First-principles data

According to HSE06, a complex of an indium substitutional on gallium and a zinc substitutional on gallium (In_{Ga}–Zn_{Ga}) in wurtzite gallium nitride (charge 0, spin 1/2, about Cs symmetry, nucleus: Ga with 4 N at 1.93 to 1.96 Å, 1.95 Å from the atom with the most spin, mean of 2 alike) (remark: the isotropic part lacks core polarization) has a ⁶⁹Ga A-tensor eigenvalue of least magnitude of -78.9 MHz, a ⁶⁹Ga principal hyperfine coupling constant (second largest in magnitude) of -85.1 MHz and a principal value of A(⁶⁹Ga) with the greatest magnitude of -86.0 MHz.
At the HSE06 level, a complex of a sulfur substitutional on oxygen and a sulfur substitutional on oxygen (S_{O}–S_{O}) in beta-gallium oxide (charge +1, spin 1/2, on the O site with 3 Ga at a mean 1.91 Å and the O site with 3 Ga at a mean 1.91 Å, about Ci symmetry, nucleus: Ga with 4 O at 1.83 to 1.86 Å, 4.77 Å from the atom with the most spin, mean of 2 alike) (remark: this charge is never the stable one; the isotropic part lacks core polarization) shows a ⁶⁹Ga A-tensor eigenvalue of least magnitude of 11.6 MHz, a ⁶⁹Ga principal hyperfine coupling constant (second largest in magnitude) of 11.8 MHz and a principal value of A(⁶⁹Ga) with the greatest magnitude of 15.3 MHz.